Simulation summary

Within LDA, As3Te4 (R-3m, no. 166) is found to have a magnetic moment of 0.00 μB per atom.
Within r²SCAN, HfZrN (Pmn2_1, no. 31) is found to have a density of 9.97 g/cm³, an energy above competing phases of 4 meV/atom, a cohesive energy of 6.98 eV/atom and a states at Fermi level of 0.41 per eV per atom.
Within G0W0@r²SCAN, CdBe2Se3 (Fdd2, no. 43) is found to have a theoretical band gap by G0W0 of 3.85 eV.
Within r²SCANh, YGa31O48 (P1, no. 1) is found to have a theoretical band gap with spin-orbit coupling of 4.19 eV, a density of 6.65 g/cm³ and an energy above competing phases of 97 meV/atom.